We ran PBEsol on LiHfCoGe in F-43m (on the lattice of LiHfIrGe) and found that its max. atomic spin moment ms is 0.000 μB, its Hill-averaged Poisson ratio is 0.229, its polycrystalline longitudinal elastic wave velocity vl is 4.197 km s⁻¹, its transverse sound velocity vt of the polycrystalline aggregate is 2.489 km s⁻¹ and its elastic Debye temperature θD is 334.4 K. We ran HSE06 on OsMnBaO₆ in #149 (spins up-up-down) and found that its max. atomic spin moment ms is 2.582 μB. We ran r2SCAN on Ce₂CN₂O₂ in #164 and found that its max. atomic spin moment ms is 0.921 μB. When Nb₂CoO₆ in #136 is calculated with TASK, the max. atomic spin moment ms is 2.743 μB.